Simulation summary

With PBEsol ΔSCF on r²SCAN+rVV10 geometries, we obtain for a surface Zn atom (bonded to O and 2 F, and to O of the adsorbate; 0.3 Å below the adsorbate-free surface's top heavy atom) beside intact adsorbed acetylacetone (enol) on fluorinated wurtzite ZnO(10-10) with 11.9 F per nm² (coverage 0.75 × 10¹⁴ cm⁻²) (remark: its lab check passed, but had no case like this; the surface is metastable, as it has a lower form; at best metastable, as a reacted form is lower; a bond of the surface opens) a Zn 2p3/2 BE shift from the substrate signal of 0.57 eV. Calculations on a Zn atom (in C2H5Zn; bonded to C, and to 3 O of the surface) of the adsorbed product of the step O-H* + ZnEt2 → O-ZnEt* + C2H6 on hydroxylated hexagonal La2O3(0001) surface at a coverage of 10.0 OH nm⁻² (coverage 0.83 × 10¹⁴ cm⁻²) with r²SCAN ΔSCF on r²SCAN+rVV10 geometries (remark: not checked against measurements; one of several forms of this termination; the surface is metastable, as it has a lower form; the product may have lower forms; a little less sure, as it converged slowly) yield a Zn 2p3/2 BE shift referenced to Zn bonded to 2 C in the free diethylzinc molecule of -3.51 eV and a final-state (screening) part of the Zn 2p3/2 shift (relative to Zn bonded to 2 C in gaseous ZnEt2) of -0.80 eV.